DFT results

When an O atom (bonded to 1 Ga and 2 Zn; 3.41 Å from the defect) at an O vacancy holding two H (charge +2; as one H on metal and a hydroxyl; the missing O was bonded to 2 Ga and 1 Zn; nearest metals Ga at 1.8 Å, Zn at 2.2 Å, Ga at 2.9 Å, Zn at 3.1 Å and Ga at 3.2 Å) in gallium zinc oxide (amorphous, 1 Ga per 1 Zn) is calculated with HSE06 on r²SCAN geometries (remark: such values missed their lab check; a learned potential made the glass), the quadrupole coupling C_Q of ¹⁷O is 5.69 MHz.
When an O atom (of a hydroxyl; neighbours Zn at 2.05 Å (which has 5 O), Zn at 2.06 Å (5 O), In at 2.21 Å (6 O); H at 0.985 Å; 0.98 Å from the defect) at interstitial H (charge -1; as a hydroxyl; nearest metals In at 2.3 Å, In at 2.5 Å, Zn at 2.5 Å, Zn at 2.6 Å and Zn at 2.7 Å) in amorphous In-Ga-Zn oxide (In:Ga:Zn = 2:1:3) is calculated with LAK on r²SCAN geometries (remark: such values missed their lab check; a learned potential made the glass; metals trap two of the electrons, and in HSE06 such forms are almost never as stable as charge +1), the quadrupole coupling C_Q of ¹⁷O is -5.70 MHz and the field-gradient asymmetry η is 0.15.
We ran LAK on r²SCAN geometries on an O atom (bonded to 2 In and 2 Zn at 1.97 to 2.25 Å) in amorphous In-Zn oxide (In:Zn = 1:3) (defect-free, quenched sample 7) (remark: such values missed their lab check; a learned potential made the glass) and found that its quadrupole coupling C_Q of ¹⁷O is 1.48 MHz.
When an O atom (neighbours Ga at 1.85 Å (which has 4 O), In at 2.12 Å (5 O), In at 2.14 Å (5 O); 3.62 Å from the defect) at an O vacancy with one H 2.4 Å away (charge -1; as H on metal; the missing O was bonded to 3 In and 1 Ga; the metals nearest to the vacant site are Ga at 1.4 Å, In at 1.9 Å, In at 2.1 Å, In at 2.5 Å and Ga at 3.4 Å) in InGaZnO4 in the amorphous phase is calculated with LAK on r²SCAN geometries (remark: such values missed their lab check; a learned potential made the glass; it may ionize in a larger cell; metals trap two of the electrons, and in HSE06 such forms are almost never as stable as charge +1), the quadrupole coupling C_Q of ¹⁷O is 4.11 MHz and the field-gradient asymmetry η is 0.39.
We ran r²SCAN with semicore states on an O atom (bonded to 3 In at 2.14 to 2.21 Å) in non-crystalline In–Ga–Zn oxide with [In]:[Ga]:[Zn] = 10:1:1 (undefected host, quenched structure no. 7) (remark: such values missed their lab check; a learned potential made the glass) and found that its quadrupole coupling C_Q of ¹⁷O is 2.37 MHz.
We ran DFT (r2SCAN) on an O atom (bonded to 2 Ga and 1 Zn; 3.43 Å from the defect) at an O vacancy holding one H (charge +1; as H on metal; the missing O was bonded to 3 Ga; nearest metals Ga at 1.6 Å, Ga at 1.9 Å, Ga at 2.3 Å, Ga at 3.2 Å and Ga at 3.6 Å) in gallium zinc oxide (amorphous, 5 Ga per 1 Zn) (remark: such values missed their lab check; a learned potential made the glass; includes a lasting rearrangement of the glass) and found that its quadrupole coupling C_Q of ¹⁷O is 4.75 MHz and its field-gradient asymmetry η is 0.20.
We ran LAK on r²SCAN geometries on an O atom (bonded to 2 Ga and 1 Zn; 2.95 Å from the defect) at an O vacancy holding two H (charge 0; as two H on metals; the missing O was bonded to 2 Ga and 1 Zn; nearest metals Ga at 1.7 Å, Ga at 1.9 Å, Zn at 2.0 Å, Zn at 3.0 Å and Ga at 3.1 Å) in gallium zinc oxide (amorphous, 2 Ga per 1 Zn) (remark: such values missed their lab check; a learned potential made the glass) and found that its quadrupole coupling C_Q of ¹⁷O is 4.99 MHz.
When an O atom (bonded to 3 Zn; 2.81 Å from the defect) at an O vacancy with two H 4.1 and 4.2 Å away (charge 0; as two H on metals; the missing O was bonded to 4 In; the metals nearest to the vacant site are In at 2.3 Å, In at 2.6 Å, In at 2.6 Å, In at 2.8 Å and Zn at 3.0 Å) in indium zinc oxide (amorphous, 1 In per 2 Zn) is calculated with HSE06 on r²SCAN geometries (remark: such values missed their lab check; a learned potential made the glass), the quadrupole coupling C_Q of ¹⁷O is 3.72 MHz.